GGA-PBEsol run on Mg3Zr4N7 (Cmmm) finished: magnetic moment = 0.00 μB per atom
r2SCAN+D4 run on monoclinic ZnSe2O5 (C2/c, #15) finished: magnetic moment = 0.00 μB per atom
r²SCAN run on hexagonal Ni4SiB (P-6, #174) finished: magnetic moment = 0.00 μB per atom
r2SCAN+rVV10 run on tetragonal BaScSi (P4/nmm, #129) finished: magnetic moment = 0.26 μB per atom